Ti₄Mn₃Fe (I4/mmm), -0.8% [001] uniaxial strain by r²SCAN → lattice constant a 4.192 Å, lattice constant c 23.45 Å, density 6.644 g/cm³, mean distance to the nearest neighbour 2.553 Å, shortest distance from Ti to its first shell of neighbours 2.550 Å, longest distance from Ti to its first shell of neighbours 2.568 Å
AuSi4Sb2 (C2/m), +1% biaxial strain in the (001) plane by r²SCAN → lattice constant a 13.98 Å, lattice constant b 3.839 Å, lattice constant c 6.303 Å, density 5.950 g/cm³, mean distance to the nearest neighbour 2.507 Å, shortest distance from Sb to its first shell of neighbours 2.623 Å